Computed values

formula & symmetry & theory & result \\
\hline
VSi2I6 & C2/m & r²SCAN+rVV10 & net magnetic moment 0.33 μB/atom \\
ordered HgS0.75Te0.25 & R3m & Stillinger-Weber (force field) & lowest optical phonon at the zone centre (negative if imaginary) 31.51 cm⁻¹ \\